formula, case, theory, remark, result
gas-phase reaction ZnMe(NHtBu) → ZnMe(NH2) + Me2C=CH2, -, ωB97M-V//PBE0-D3(BJ), not checked against measurements, "reaction enthalpy change, ΔH_rxn (298 K) 60.4 kJ mol⁻¹; Gibbs energy change on reaction at 298 K and 1 bar 8 kJ mol⁻¹; Gibbs energy change on reaction at 500 K and 1 bar -29 kJ mol⁻¹; Gibbs energy change on reaction at 700 K and 1 bar -65 kJ mol⁻¹"
gas-phase reaction Co(MeCp)(chd) + NH3 → Co(NH2)(chd) + MeCpH, "chd: 1,3-cyclohexadiene", PBE0-D3(BJ), not checked against measurements; a ground state's spin is unsure, "reaction enthalpy change, ΔH_rxn (298 K) 164.7 kJ mol⁻¹; molar reaction entropy Δ_rS_m at 298 K and 1 bar 75 J/(mol K)"
gas-phase reaction SiCl(CH3)3 + C6H5OH → Si(CH3)3(OC6H5) + HCl, "second reactant: a molecular model of a phenolic hydroxyl; surface modeled: an oxidised carbon mask, or a resist", ωB97M-V//ωB97X-D3(BJ), not checked against measurements, "enthalpy change from reactants to products at 298 K 5.2 kJ mol⁻¹; reaction Gibbs free energy (T = 100 °C, p = 1 bar) 15.9 kJ mol⁻¹; reaction Gibbs free energy (T = 200 °C, p = 1 bar) 19.7 kJ mol⁻¹; reaction Gibbs free energy (T = 300 °C, p = 1 bar) 23.5 kJ mol⁻¹; reaction Gibbs free energy (T = 400 °C, p = 1 bar) 27.4 kJ mol⁻¹"
gas-phase reaction Si(CH3)3(N(CH3)2) + SiCl(OSiH3)3 → SiCl(CH3)3 + Si(OSiH3)3(N(CH3)2), second reactant: a molecular model of a chloride; surface modeled: silica, ωB97M-V//ωB97X-D3(BJ), not checked against measurements, "enthalpy change from reactants to products at 298 K -30.4 kJ mol⁻¹; reaction Gibbs free energy (T = 100 °C, p = 1 bar) -23.4 kJ mol⁻¹; reaction Gibbs free energy (T = 200 °C, p = 1 bar) -22.1 kJ mol⁻¹; reaction Gibbs free energy (T = 300 °C, p = 1 bar) -20.8 kJ mol⁻¹; reaction Gibbs free energy (T = 400 °C, p = 1 bar) -19.7 kJ mol⁻¹"
the gas-phase reaction GeCl3(NHEt) → GeCl3(NH2) + C2H4, -, PBE0-D3(BJ), not checked against measurements, "reaction enthalpy change, ΔH_rxn (298 K) 85.0 kJ mol⁻¹; molar reaction entropy Δ_rS_m at 298 K and 1 bar 160 J/(mol K)"
gas-phase reaction SbH2(SMe) → SbH + MeSH, -, ωB97M(2)//PBE0-D3(BJ), not checked against measurements, "reaction enthalpy change, ΔH_rxn (298 K) 133.5 kJ mol⁻¹"
gas-phase ligand exchange Cu(P(CH3)3)(acac) + AlH3 → CuH(P(CH3)3) + AlH2(acac), acac: acetylacetonate, PBE0-D3(BJ)//ωB97X-D3(BJ), not checked against measurements, enthalpy change from reactants to products at 298 K -137.0 kJ mol⁻¹
gas-phase reaction PH3 → PH + H2, -, ωB97M(2)//PBE0-D3(BJ), not checked against measurements, "reaction enthalpy change, ΔH_rxn (298 K) 235.1 kJ mol⁻¹"
gas-phase reaction CH3CH(CH3)NCHCH3 → CH3CHCH3 + CH3CHN, -, r2SCAN-D4//PBE0-D3(BJ), not checked against measurements, molar enthalpy of reaction at 298 K 277.3 kJ mol⁻¹
gas-phase ligand exchange WH2Cp2 + AlH3 → WH3Cp + AlH2Cp, -, ωB97M-V//ωB97X-D3(BJ), not checked against measurements; a ground state's spin is unsure; strong spin-orbit coupling is left out, "enthalpy change from reactants to products at 298 K 239.0 kJ mol⁻¹; reaction Gibbs free energy (T = 100 °C, p = 1 bar) 205.8 kJ mol⁻¹; reaction Gibbs free energy (T = 200 °C, p = 1 bar) 196.7 kJ mol⁻¹; reaction Gibbs free energy (T = 300 °C, p = 1 bar) 187.6 kJ mol⁻¹; reaction Gibbs free energy (T = 400 °C, p = 1 bar) 178.4 kJ mol⁻¹"
the gas-phase reaction SbEt3 + NH3 → SbEt2(NH2) + C2H6, -, CCSD(T)//PBE0-D3(BJ), not checked against measurements, "reaction enthalpy change, ΔH_rxn (298 K) -12.5 kJ mol⁻¹"
gas-phase reaction SiH(CH3)3 + HCOOH → Si(CH3)3(OCHO) + H2, -, ωB97M-V//ωB97X-D3(BJ), -, "enthalpy change from reactants to products at 298 K -99.2 kJ mol⁻¹; reaction Gibbs free energy (T = 100 °C, p = 1 bar) -84.1 kJ mol⁻¹; reaction Gibbs free energy (T = 200 °C, p = 1 bar) -80.2 kJ mol⁻¹; reaction Gibbs free energy (T = 300 °C, p = 1 bar) -76.6 kJ mol⁻¹; reaction Gibbs free energy (T = 400 °C, p = 1 bar) -73.3 kJ mol⁻¹"
the gas-phase reaction Ga(NMe2) → GaH + MeN=CH2, -, CCSD(T)//PBE0-D3(BJ), not checked against measurements, "reaction enthalpy change, ΔH_rxn (298 K) 173.8 kJ mol⁻¹"
vapor-phase conversion of Co(CH2CHCH2)(CO)3 and SiH2Cl2 into CoCl(CO)3 and SiH2ClCH2CHCH2 by exchange of ligands, -, ωB97M-V//ωB97X-D3(BJ), not checked against measurements, "enthalpy change from reactants to products at 298 K 2.4 kJ mol⁻¹; reaction Gibbs free energy (T = 100 °C, p = 1 bar) -19.1 kJ mol⁻¹; reaction Gibbs free energy (T = 200 °C, p = 1 bar) -24.0 kJ mol⁻¹; reaction Gibbs free energy (T = 300 °C, p = 1 bar) -28.9 kJ mol⁻¹; reaction Gibbs free energy (T = 400 °C, p = 1 bar) -33.6 kJ mol⁻¹"
gas-phase reaction Ir(hfac)(CO)2 → Ir(hfac)(CO) + CO, hfac: hexafluoroacetylacetonate, r2SCAN-D4//PBE0-D3(BJ), not checked against measurements, molar enthalpy of reaction at 298 K 310.9 kJ mol⁻¹
gas-phase insertion pathway from MoOF4 + SiH2 to MoO(SiH2F)F3, -, PBE0-D3(BJ)//ωB97X-D3(BJ), the same calculation in ωB97M-V missed its lab check on transition metals' reaction enthalpies, enthalpy change from reactants to products at 298 K -268.6 kJ mol⁻¹
gas-phase reaction InH2(NEtMe) → InH2(NHMe) + C2H4, -, r2SCAN-D4//PBE0-D3(BJ), not checked against measurements, "reaction enthalpy change, ΔH_rxn (298 K) 84.6 kJ mol⁻¹"
the gas-phase oxidative addition Pt(CH3)2 + SiH2Cl2 → PtH(SiHCl2)(CH3)2, -, PBE0-D3(BJ)//ωB97X-D3(BJ), "the same calculation in ωB97M-V missed its lab check on transition metals' reaction enthalpies; a species has a lower, rearranged form; the bond is only partly broken in the product", enthalpy change from reactants to products at 298 K -110.6 kJ mol⁻¹
the gas-phase reaction Sc(MeCp)3 → ScH(MeCp)2 + cyclo[C(CH2)CHCHCHCH], -, optB88-vdW//PBE0-D3(BJ), not checked against measurements, molar enthalpy of reaction at 298 K 214.6 kJ mol⁻¹
gas-phase reaction Ru(EtCp)Me(CO)2 + NH3 → Ru(EtCp)(NH2)(CO)2 + CH4, -, CCSD(T)//PBE0-D3(BJ), not checked against measurements, "reaction enthalpy change, ΔH_rxn (298 K) 13.6 kJ mol⁻¹"
gas-phase reaction WOI → WI + O, -, ωB97M(2)//PBE0-D3(BJ), not checked against measurements, molar enthalpy of reaction at 298 K 742.5 kJ mol⁻¹
gas-phase reaction Si(nPr)Cl3 + H2O → SiCl3(OH) + C3H8, -, ωB97M-V//PBE0-D3(BJ), -, "reaction enthalpy change, ΔH_rxn (298 K) -86.0 kJ mol⁻¹; Gibbs energy change on reaction at 298 K and 1 bar -92 kJ mol⁻¹; Gibbs energy change on reaction at 500 K and 1 bar -97 kJ mol⁻¹; Gibbs energy change on reaction at 700 K and 1 bar -103 kJ mol⁻¹"
vapor-phase conversion of In(CH3)3 and Si2H6 into InH(CH3)2 and CH3SiH2SiH3 by exchange of ligands, -, PBE0-D3(BJ)//ωB97X-D3(BJ), not checked against measurements, enthalpy change from reactants to products at 298 K -21.4 kJ mol⁻¹
the gas-phase reaction RuH2(CO)4 → Ru(CO)4 + H2, -, r2SCAN-D4//PBE0-D3(BJ), not checked against measurements, "reaction enthalpy change, ΔH_rxn (298 K) 104.4 kJ mol⁻¹"
the gas-phase reaction SnCl3(OEt) → SnCl3(OH) + C2H4, -, r2SCAN-D4//PBE0-D3(BJ), not checked against measurements, "reaction enthalpy change, ΔH_rxn (298 K) 65.7 kJ mol⁻¹"
gas-phase reaction CH2CHCHCCH2 → CH2CHCCCH2 + H, -, PBE0-D3(BJ), not checked against measurements, "molar enthalpy of reaction at 298 K 343.8 kJ mol⁻¹; ΔrS at 298 K, 1 bar 123 J/(mol K)"
gas-phase silylation Nb((CH3)3CN)(N(CH3)2)3 + Si2H6 → Nb((CH3)3CN)(N(CH3)2)2(SiH3) + SiH3N(CH3)2, -, ωB97M-V//ωB97X-D3(BJ), not checked against measurements, "enthalpy change from reactants to products at 298 K 18.4 kJ mol⁻¹; reaction Gibbs free energy (T = 100 °C, p = 1 bar) 1.4 kJ mol⁻¹; reaction Gibbs free energy (T = 200 °C, p = 1 bar) -2.9 kJ mol⁻¹; reaction Gibbs free energy (T = 300 °C, p = 1 bar) -7.0 kJ mol⁻¹; reaction Gibbs free energy (T = 400 °C, p = 1 bar) -11.1 kJ mol⁻¹"
the gas-phase reaction BCl2(O2CH) → BHCl2 + CO2, -, r2SCAN-D4//PBE0-D3(BJ), not checked against measurements, "reaction enthalpy change, ΔH_rxn (298 K) 57.3 kJ mol⁻¹"
the gas-phase ligand exchange Nb(CH3)3Cl2 + BH3 → NbH(CH3)3Cl + BH2Cl, -, CCSD(T)//ωB97X-D3(BJ), not checked against measurements, enthalpy change from reactants to products at 298 K 69.9 kJ mol⁻¹
gas-phase reaction Hf(CH3O)3Cp + cyclo[OSiH2OSiH2OSiH2] → Hf(OSiH2OSiH2OSiH2(cyclo[CHCHCHCHCH]))(CH3O)3, second reactant: a molecular model of a siloxane ring of three Si; surface modeled: silica, ωB97M-V//ωB97X-D3(BJ), "not checked against measurements; the new group bends back onto the metal, which a surface may not allow", "enthalpy change from reactants to products at 298 K 25.4 kJ mol⁻¹; reaction Gibbs free energy (T = 100 °C, p = 1 bar) 92.0 kJ mol⁻¹; reaction Gibbs free energy (T = 200 °C, p = 1 bar) 110.3 kJ mol⁻¹; reaction Gibbs free energy (T = 300 °C, p = 1 bar) 128.4 kJ mol⁻¹; reaction Gibbs free energy (T = 400 °C, p = 1 bar) 146.3 kJ mol⁻¹"
gas-phase reaction CHCNH2 → CHCNH + H, -, ωB97M-V//PBE0-D3(BJ), -, molar enthalpy of reaction at 298 K 358.5 kJ mol⁻¹
the gas-phase reaction RuF3 → RuF2 + F, -, ωB97M-V//PBE0-D3(BJ), not checked against measurements; spin-orbit coupling is treated only roughly, molar enthalpy of reaction at 298 K 313.9 kJ mol⁻¹